- Mg2 O9 Sn1 Ta2 (R3̄c), temperature: 300: HSE06 lattice thermal conductivity along the most conductive direction at 300 K from the Boltzmann transport equation with HSE06 6.54 W m⁻¹ K⁻¹, isotropic average of κl at 300 K in the absence of isotopic disorder (HSE06 Boltzmann transport calculation) 6.42 W m⁻¹ K⁻¹, HSE06-BTE ratio of four-phonon to total scattering for heat-conducting modes at T = 300 K 4.9 %, mean free path above which phonons carry half of the heat at 300 K (Boltzmann transport, HSE06) 55.3 nm, BTE-calculated a-axis lattice thermal conductivity κL at T = 300 K at the HSE06 level 6.54 W m⁻¹ K⁻¹, κ_lat along the b axis at 300 K from the phonon Boltzmann equation in HSE06 6.54 W m⁻¹ K⁻¹
- Ba1 Li2 Mo2 O8 (C2/c), temperature: 300: HSE06 lattice thermal conductivity along the most conductive direction at 300 K from the Boltzmann transport equation with HSE06 2.14 W m⁻¹ K⁻¹, isotropic average of κl at 300 K in the absence of isotopic disorder (HSE06 Boltzmann transport calculation) 1.74 W m⁻¹ K⁻¹, HSE06-BTE ratio of four-phonon to total scattering for heat-conducting modes at T = 300 K 11.8 %, mean free path above which phonons carry half of the heat at 300 K (Boltzmann transport, HSE06) 26.7 nm, BTE-calculated a-axis lattice thermal conductivity κL at T = 300 K at the HSE06 level 1.54 W m⁻¹ K⁻¹, κ_lat along the b axis at 300 K from the phonon Boltzmann equation in HSE06 1.59 W m⁻¹ K⁻¹
- Cu2 O4 Pt1 Zn1 (Cmmm), temperature: 300: HSE06 (remark: without scattering by spins) lattice thermal conductivity along the most conductive direction at 300 K from the Boltzmann transport equation with HSE06 22.43 W m⁻¹ K⁻¹, isotropic average of κl at 300 K in the absence of isotopic disorder (HSE06 Boltzmann transport calculation) 17.59 W m⁻¹ K⁻¹, BTE-calculated a-axis lattice thermal conductivity κL at T = 300 K at the HSE06 level 22.43 W m⁻¹ K⁻¹, κ_lat along the b axis at 300 K from the phonon Boltzmann equation in HSE06 17.34 W m⁻¹ K⁻¹, HSE06 κph(300 K) along the crystallographic c axis from the Peierls–Boltzmann equation 11.93 W m⁻¹ K⁻¹
- wolframite-type MgWO₄: HSE06 lattice thermal conductivity along the most conductive direction at 300 K from the Boltzmann transport equation with HSE06 9.00 W m⁻¹ K⁻¹
- zircon-type TaBO₄, temperature: 300: HSE06 lattice thermal conductivity along the most conductive direction at 300 K from the Boltzmann transport equation with HSE06 55.82 W m⁻¹ K⁻¹, isotropic average of κl at 300 K in the absence of isotopic disorder (HSE06 Boltzmann transport calculation) 48.58 W m⁻¹ K⁻¹, HSE06-BTE ratio of four-phonon to total scattering for heat-conducting modes at T = 300 K 2.4 %, mean free path above which phonons carry half of the heat at 300 K (Boltzmann transport, HSE06) 198.6 nm, BTE-calculated a-axis lattice thermal conductivity κL at T = 300 K at the HSE06 level 44.70 W m⁻¹ K⁻¹, κ_lat along the b axis at 300 K from the phonon Boltzmann equation in HSE06 44.70 W m⁻¹ K⁻¹
- O2 S1 Y2 (P6₃/mmc): HSE06 lattice thermal conductivity along the most conductive direction at 300 K from the Boltzmann transport equation with HSE06 16.47 W m⁻¹ K⁻¹
- Ag2 Au1 Ir1 S4 (Pbam), temperature: 300: HSE06 lattice thermal conductivity along the most conductive direction at 300 K from the Boltzmann transport equation with HSE06 17.13 W m⁻¹ K⁻¹, isotropic average of κl at 300 K in the absence of isotopic disorder (HSE06 Boltzmann transport calculation) 9.84 W m⁻¹ K⁻¹, HSE06-BTE ratio of four-phonon to total scattering for heat-conducting modes at T = 300 K 18.1 %, mean free path above which phonons carry half of the heat at 300 K (Boltzmann transport, HSE06) 38.5 nm, BTE-calculated a-axis lattice thermal conductivity κL at T = 300 K at the HSE06 level 7.34 W m⁻¹ K⁻¹, κ_lat along the b axis at 300 K from the phonon Boltzmann equation in HSE06 4.60 W m⁻¹ K⁻¹
- O3 Te1 Zn1 (Pbca), temperature: 300: HSE06 lattice thermal conductivity along the most conductive direction at 300 K from the Boltzmann transport equation with HSE06 1.27 W m⁻¹ K⁻¹, isotropic average of κl at 300 K in the absence of isotopic disorder (HSE06 Boltzmann transport calculation) 1.14 W m⁻¹ K⁻¹, HSE06-BTE ratio of four-phonon to total scattering for heat-conducting modes at T = 300 K 21.0 %, mean free path above which phonons carry half of the heat at 300 K (Boltzmann transport, HSE06) 10.0 nm, BTE-calculated a-axis lattice thermal conductivity κL at T = 300 K at the HSE06 level 0.88 W m⁻¹ K⁻¹, κ_lat along the b axis at 300 K from the phonon Boltzmann equation in HSE06 1.27 W m⁻¹ K⁻¹
- O11 Ti4 W1 (C2), temperature: 300: HSE06 lattice thermal conductivity along the most conductive direction at 300 K from the Boltzmann transport equation with HSE06 5.56 W m⁻¹ K⁻¹, isotropic average of κl at 300 K in the absence of isotopic disorder (HSE06 Boltzmann transport calculation) 3.84 W m⁻¹ K⁻¹, HSE06-BTE ratio of four-phonon to total scattering for heat-conducting modes at T = 300 K 10.8 %, mean free path above which phonons carry half of the heat at 300 K (Boltzmann transport, HSE06) 18.1 nm, BTE-calculated a-axis lattice thermal conductivity κL at T = 300 K at the HSE06 level 2.87 W m⁻¹ K⁻¹, κ_lat along the b axis at 300 K from the phonon Boltzmann equation in HSE06 5.56 W m⁻¹ K⁻¹
- zinc-blende AlN, temperature: 300: HSE06 lattice thermal conductivity along the most conductive direction at 300 K from the Boltzmann transport equation with HSE06 313.65 W m⁻¹ K⁻¹, isotropic average of κl at 300 K in the absence of isotopic disorder (HSE06 Boltzmann transport calculation) 313.97 W m⁻¹ K⁻¹, HSE06-BTE ratio of four-phonon to total scattering for heat-conducting modes at T = 300 K 2.0 %, mean free path above which phonons carry half of the heat at 300 K (Boltzmann transport, HSE06) 168.3 nm, BTE-calculated a-axis lattice thermal conductivity κL at T = 300 K at the HSE06 level 313.65 W m⁻¹ K⁻¹, κ_lat along the b axis at 300 K from the phonon Boltzmann equation in HSE06 313.65 W m⁻¹ K⁻¹; vs lab value: AlN (P63mc): thermal conductivity = 170 W/(m K) (packaging ceramic)
- Ca2 O5 Tl2 (Cmc2₁), temperature: 300: HSE06 lattice thermal conductivity along the most conductive direction at 300 K from the Boltzmann transport equation with HSE06 3.96 W m⁻¹ K⁻¹, isotropic average of κl at 300 K in the absence of isotopic disorder (HSE06 Boltzmann transport calculation) 2.74 W m⁻¹ K⁻¹, HSE06-BTE ratio of four-phonon to total scattering for heat-conducting modes at T = 300 K 8.6 %, mean free path above which phonons carry half of the heat at 300 K (Boltzmann transport, HSE06) 13.2 nm, BTE-calculated a-axis lattice thermal conductivity κL at T = 300 K at the HSE06 level 3.96 W m⁻¹ K⁻¹, κ_lat along the b axis at 300 K from the phonon Boltzmann equation in HSE06 2.22 W m⁻¹ K⁻¹
- Mo2 O3 (Pbcn), temperature: 300: HSE06 (remark: without scattering by spins) lattice thermal conductivity along the most conductive direction at 300 K from the Boltzmann transport equation with HSE06 11.89 W m⁻¹ K⁻¹, isotropic average of κl at 300 K in the absence of isotopic disorder (HSE06 Boltzmann transport calculation) 11.57 W m⁻¹ K⁻¹, BTE-calculated a-axis lattice thermal conductivity κL at T = 300 K at the HSE06 level 11.89 W m⁻¹ K⁻¹, κ_lat along the b axis at 300 K from the phonon Boltzmann equation in HSE06 10.70 W m⁻¹ K⁻¹, HSE06 κph(300 K) along the crystallographic c axis from the Peierls–Boltzmann equation 10.77 W m⁻¹ K⁻¹